First-principles data

We ran LAK on r2SCAN geometries on the 102 O atoms in a-InGaZnO (In:Ga:Zn = 3:2:1) (pristine, quenched model 6) (remark: such values missed their lab check; a learned potential made the glass) and found that its avg. ¹⁷O QCC magnitude (C_Q, all sites) is 3.67 MHz, its mean abs(C_Q) of ¹⁷O (56 sites, O–metal CN = 3) is 4.68 MHz and its mean abs(C_Q) of ¹⁷O (44 sites, O–metal CN = 4) is 2.46 MHz. We ran LAK on r2SCAN geometries on the 96 O atoms in amorphous oxide of Ga and Zn in the atomic ratio 2:1 (pristine, quenched model 3) (remark: such values missed their lab check; a learned potential made the glass) and found that its avg. ¹⁷O QCC magnitude (C_Q, all sites) is 4.39 MHz, its mean abs(C_Q) of ¹⁷O (73 sites, O–metal CN = 3) is 4.77 MHz and its mean abs(C_Q) of ¹⁷O (21 sites, O–metal CN = 4) is 2.94 MHz.